{"compound": "Ru on the Cu site at the (101)[010] symmetric tilt grain boundary in θ-CuAl2", "system": "substituting for Cu on the boundary plane, one solute atom per 0.92 nm²", "method": "r²SCAN", "remark": "not checked against measurements; a lower structure of the clean boundary exists", "segregation energy relative to a substitutional site in bulk CuAl2 (negative = favorable segregation) [eV]": -0.20}
{"compound": "dehydrated a-SiO2 (strained, exposed Si sites, 1.4 free OH nm⁻²)", "system": "C atom (in C5H9O2; bonded to 3 H and C; one of 3 alike) of reacted tBuCOOH (split into C5H9O2 (on Si) and H (on O)), coverage 0.69 per nm²", "method": "r2SCAN on r2SCAN+rVV10 geometries", "remark": "one small patch, and a learned potential made the glass; the surface is metastable, as it has a lower form; other products may be lower", "C Bader charge (ground state) [e]": 0.02, "final-state Bader charge of C, including the core-hole charge [e]": -1.07, "increase in the adsorbate's Bader electron population with the core hole (an overestimate of the charge transfer)": 0.05, "initial-state ΔBE(C 1s) range across like atoms (max − min) [eV]": 0.26}
{"compound": "wurtzite GaN", "system": "W_i defect, net spin 2 μB at charge +2 and 1 μB at charge +1, in a metastable form at charge +2", "method": "HSE06", "offset ΔQ of the potential energy curve minima for charge states +2 and +1 [amu^½ Å]": 8.45, "maximum atomic displacement between charge states +2 and +1 [Å]": 0.48}
{"compound": "the reaction WCl6* + SiCl3* → WCl5* + SiCl4* on Si-terminated tetragonal WSi2(112)", "method": "optB88-vdW//rev-vdW-DF2", "remark": "the same calculation in rev-vdW-DF2 missed its lab check; a lower path, on which other bonds change too, may exist; a much lower path may exist; DFT didn't follow the whole path; further bonds break past the saddle", "activation energy Ea (reference: reactants adsorbed separately) [eV]": 2.28}
{"compound": "cyclo[CCHCHCHCH]* + O* → cyclo[CCCHCHCH]* + OH* on Ru(10-11)", "method": "optB88-vdW//rev-vdW-DF2", "remark": "not checked against measurements", "reaction energy at infinite separation of the adsorbed species [eV]": 0.48}
{"compound": "short-circuited Ru(0001)/Hf0.5Zr0.5O2(111)/Ru(0001) capacitor with a polar Pca2_1 film", "system": "6 cation planes thick, ordered alloy, hcp Ru strained to fit the film, abrupt single-domain model, polarization counted from cubic fluorite, with 1/2 O removed for each outermost cation at its top interface, polarized toward the top interface", "method": "PBEsol on r2SCAN+rVV10 geometries", "remark": "the same calculation in HSE06 missed its lab check", "electron barrier height for polarization directed away from the interface [eV]": 1.49, "Schottky barrier for electrons ΦBn (P toward the contact) [eV]": 1.35, "Φp (P pointing away from the interface) [eV]": 2.53, "hole SBH at the interface on the head side of the polarization vector [eV]": 2.67}
{"compound": "a free-standing (001) film of 8 cation layers cut from polar orthorhombic (Pca21) Hf0.5Zr0.5O2", "system": "polar axis c, Hf and Zr in alternate planes, with 2 H2O taken up on each face per 26 Å² cell, faces named by its polarization as cut", "method": "one-shot HSE06 on r2SCAN+rVV10 orbitals and geometries", "remark": "not checked against measurements; the film left that phase as it relaxed, and what it became depends on the search; sensitive to the arrangement of H; the k-mesh can miss a band edge", "ionization potential E_vac − E_VBM at the positively polarized surface [eV]": 5.77, "ionisation energy at the polarisation's negative face [eV]": 5.77, "Eea (positively polarised face) [eV]": 0.62, "EA of the negatively polarized surface [eV]": 0.62, "calculated band gap (counting any surface states) [eV]": 5.15}
{"compound": "SiHCl2 adsorbed on Si-terminated PtSi(011) (axes b < a < c) precovered with 5.1 F per nm²", "system": "1.58 nm² cell", "method": "rev-vdW-DF2", "net QTAIM charge on the adsorbate [e]": 0.28, "ΔΦ_ads [eV]": 0.01, "highest harmonic vibrational frequency of the adsorbate [cm⁻¹]": 2204}
{"compound": "one Zn atom on a defect-free, freestanding hexagonal SiO2 bilayer", "system": "at the transition state for passing through", "method": "r2SCAN+rVV10", "structural deformation energy of the sheet [eV]": 0.14}
{"compound": "the gas-phase reaction SiCl(CH3)3 + HOSiH2OSiH2OH → Si(CH3)3(OSiH2OSiH2OH) + HCl", "system": "second reactant: a molecular model of a pair of neighbouring silanols; surface modeled: silica", "method": "ωB97X-D3(BJ)", "length of the newly formed Si–O bond in the first product [Å]": 1.66, "MBO(Si–O) for the new bond in the first product": 1.02, "length of the newly formed H–O bond in the first product [Å]": 0.96, "MBO(H–O) for the new bond in the first product": 0.93, "Hirshfeld charge q(Si) at the first product's reaction site [e]": 0.45, "H-Cl bond length in the second product (bond formed by the reaction) [Å]": 1.28}
{"compound": "the gas-phase dissociative electron attachment e⁻ + BCl2Br → BCl2⁻ + Br", "method": "B2GP-PLYP-D3(BJ)//ωB97X-D3(BJ)", "remark": "not checked against measurements", "thermodynamic threshold energy at 0 K [eV]": 2.99}
{"compound": "amorphous In-Ga-Zn oxide (In:Ga:Zn = 2:1:1)", "system": "O atom (bonded to 2 In and 2 Zn at 1.92 to 2.17 Å), defect-free, quenched sample 3", "method": "r²SCAN", "remark": "such values missed their lab check; a learned potential made the glass", "¹⁷O QCC (C_Q) [MHz]": 0.74, "asymmetry parameter of the nuclear quadrupole interaction": 0.89}
{"compound": "(10-10) surface of fluorinated wurtzite-type ZnO, 11.9 F atoms/nm²", "system": "reaction Zn* + F* + Htfac(g) → Zn(tfac)* + HF(g) (tfac = trifluoroacetylacetonate) at a top Zn atom (originally bonded to 4 F and 1 O), 1.34 nm² cell", "method": "RPBE//r2SCAN+rVV10", "remark": "not checked against measurements; the surface is metastable, as it has a lower form", "reaction energy for uptake of the ligand [eV]": 1.03}
{"compound": "reaction MoCp(CO)2* → MoCp(CO)* + CO* on Mo(321)", "method": "RPBE//rev-vdW-DF2", "remark": "the saddle has no imaginary mode on a rigid slab", "transition-state energy relative to the adsorbed reactant [eV]": 0.18}
{"compound": "a Ga vacancy near the interface of Al2O3 on GaN(0001)", "system": "6.1 Å into the GaN from interface 1, the Ga face, (0001), of GaN against Al2O3, at a site bonded to 4 N", "method": "r²SCAN", "remark": "one site in one model; a metastable level in HSE06; the defect moves or rebonds away from this site; the same calculation in HSE06 missed its lab check", "E(+3/+2) − EV, with EV of GaN [eV]": 0.37}
{"compound": "reaction of TiF4* with H* to form TiF3* and HF* on Si-terminated C49-TiSi2(021) (cell with a < c < b)", "method": "r2SCAN+rVV10//rev-vdW-DF2", "remark": "the same calculation in rev-vdW-DF2 missed its lab check; only an estimate, as no saddle converged", "activation energy Ea (reference: reactants adsorbed separately) [eV]": 1.84}